Calculated properties

[r²SCAN] Rh3Ir2Zn (No. 123): wavelength of the dip in reflectivity = 670 nm, reflectance at the local minimum of the reflection spectrum = 73 %
[r²SCAN] Ca3Cu6Al2 (No. 229): wavelength of the dip in reflectivity = 420 nm, reflectance at the local minimum of the reflection spectrum = 45 %
[r²SCAN] cubic TiC: wavelength of the dip in reflectivity = 480 nm, reflectance at the local minimum of the reflection spectrum = 45 %
[r²SCAN] BaPtAg (No. 187): wavelength of the dip in reflectivity = 560 nm, reflectance at the local minimum of the reflection spectrum = 36 %